DFT results

Compound & Space group & Case & Method & Result \\
\hline
Sr2NiN2 & I4/mmm & - & r2SCAN linear response & Curie-Weiss temperature from linear response -236 K \\
Li3Fe5S8 & P-4 & transition: Curie & r2SCAN linear response & Curie-Weiss temperature from linear response -1174 K; linear-response magnon bandwidth W 194 meV; D_sw (linear response) 2000 meV Å² \\
LaGeRuO6 & P-31m & transition: Néel & r2SCAN linear response & Curie-Weiss temperature from linear response -787 K \\
LaTiOsO6 & P42/m & transition: Néel & r2SCAN linear response & Curie-Weiss temperature from linear response -965 K \\
LiFeO2 & I-42d & transition: Néel & r2SCAN linear response & Curie-Weiss temperature from linear response -1436 K; linear-response magnon bandwidth W 172 meV; magnon velocity v_m calculated by the linear-response method 57.4 km/s \\
NaV2Br6 & Fdd2 & transition: Curie & PBE+U linear response & Curie-Weiss temperature from linear response 80 K; linear-response magnon bandwidth W 36 meV; D_sw (linear response) 48 meV Å² \\
Mn3Se2S & Cmcm & transition: Néel & r2SCAN linear response & Curie-Weiss temperature from linear response -850 K; linear-response magnon bandwidth W 79 meV; magnon velocity v_m calculated by the linear-response method 35.3 km/s \\
BaMnCuAs2 & I-4m2 & transition: Curie & PBE linear response & Curie-Weiss temperature from linear response 25 K \\